formula & space group & system & theory & volume [Å³ per atom] \\
\hline
tetragonal ordered HgS0.8Te0.2 & I-4m2, No. 119 & - & HSE06 hybrid DFT & 27.7 \\
tetragonal InAuSc2 & P4/mmm, No. 123 & at 1 GPa & r2SCAN meta-GGA & 20.7 \\